Simulation summary

According to GGA-PBEsol, rutile-type TiO2 with 1 Hf substituted for Ti per 8 formula units (coherent (110) film at 0% biaxial strain, one C2/m domain, ideal rutile axes chosen so that a ≤ b, 0 K, strain held constant) (remark: the same calculation in r2SCAN+rVV10 missed its lab check; for one orientation of the dopants; undoped rutile TiO2 comes out much too soft) has an effective dielectric constant perpendicular to the film plane over a ±1 MV/cm field range of 155, a change in out-of-plane polarization from 0 to 1 MV/cm of 13.67 μC/cm² and an out-of-plane W_st at 1 MV/cm of 5.76 J/cm³.

According to HSE, substitutional bromine on the nitrogen site in α-trisilicon tetranitride (6c Wyckoff site, 3 Si neighbors, mean distance 1.73 Å) has a distance between Br and its nearest neighbor Si in the -2 charge state of 2.43 Å, a magnitude of the Br displacement from its lattice site for defect charge -2 of 2.51 Å, a distance between Br and its nearest neighbor Si in the -3 charge state of 2.51 Å, a magnitude of the Br displacement from its lattice site for defect charge -3 of 2.35 Å, a distance between Br and its nearest neighbor Si in the -4 charge state of 2.53 Å and a magnitude of the Br displacement from its lattice site for defect charge -4 of 2.43 Å.

According to r2SCAN+rVV10, a cluster of 3 Mo atoms on Ru(0001) precovered with 0.25 ML of O at hcp sites in a (2×2) pattern (minimum-energy surface-parallel geometry) (remark: the slab's magnetism may be an artefact) has a shortest Mo-Mo distance in the cluster of 2.36 Å, a minimum distance to surface O atoms of 2.13 Å, a q_B(cluster) of 1.48 e, a net spin magnetization of the cluster by Hirshfeld partitioning of 0.0 μB and a binding energy of the cluster to the surface, relative to the free cluster in the same frozen geometry (positive if bound) of 9.59 eV.

At the r²SCAN level, substitutional silicon on the gallium site adjacent to antisite zinc on the gallium sublattice in indium gallium zinc oxide in P2/m, monoclinic (ordered rows of Ga and Zn, defect charge 0, C1 point symmetry) shows an average distance between the defect Si atom and 4 neighboring O atoms of 1.656 Å and a net integrated spin magnetization of 0 μB.

According to ωB97M-V//ωB97X-D3(BJ), gaseous BiF2 (name: bismuth difluoride) (remark: a ground state's spin is unsure) has an anion relaxation energy (E_relaxed − E_neutral geometry) of -0.10 eV.

At the r2SCAN on HSE06 geometries level, N on O's site next to a vacancy of O in monoclinic HfO2 in P21/c (charge 0, spin 1/2, on the O site with 4 Hf at a mean 2.20 Å and the O site with 3 Hf at a mean 2.08 Å, about C1 symmetry, nucleus: Hf with 6 O at 2.03 to 2.23 Å, with the most spin) (remark: hardly checked against measurements for such a metal; the orbital term is left out, and may be large; the isotropic part lacks core polarization) shows a ¹⁷⁷Hf Fermi contact hyperfine interaction of 181 MHz and a ¹⁷⁷Hf anisotropic hyperfine parameter b (A∥ = a + 2b) of 12.9 MHz.

At the r2SCAN on HSE06 geometries level, titanium at an interstitial site in elemental silicon-I (charge +2, spin 1, about C3v symmetry, nucleus: Si with 4 Si at 2.35 to 2.42 Å and 1 Ti at 2.81 Å, 2.81 Å from the atom with the most spin, mean of 3 alike) (remark: the isotropic part lacks core polarization) shows an isotropic ²⁹Si hyperfine parameter A_iso of -5.83 MHz and an anisotropic HF interaction constant b for ²⁹Si (defined by A∥ = a + 2b) of -5.57 MHz.

At the PBEsol (partly with r2SCAN force constants) + T-matrix and Boltzmann transport level, substitutional nickel on the carbon site in 4H-carborundum (polytype 4H, site C(k), defect charge +2, Ni relaxed off-site (akin to interstitial + adjacent vacancy), defect density 1e20 cm^-3, scattering by free carriers excluded, direction-averaged) (remark: the same calculation in r2SCAN missed its lab check on dopants that give free carriers; from a small supercell, whose images affect the defect strongly) shows a κ_L (300 K, defect mass perturbation only) of 221 W m⁻¹ K⁻¹.